formula & symmetry & case & theory & result \\
\hline
Sn₁₂GeSiO₁₆ & P3m1 & neutral O vacancy (site 6 of 8), supercell size: 30 atoms, reference: pure elements & MACE-MPA-0 (machine-learned potential) & formation energy 3.91 eV \\
orthorhombic perovskite NbKO₃ & - & - & LC-ωPBE & theoretical largest energy gap near the Fermi level 9.079 eV; theoretical energy gap between occupied and unoccupied states 9.079 eV \\
Bi₃Rh₄PS₄ & R3 & - & PBE0 & median of the optical transition energies 3.728 eV \\
Sr₂RbCsSb₂ & P4mm & - & r2SCAN & bulk modulus B_0 16 GPa \\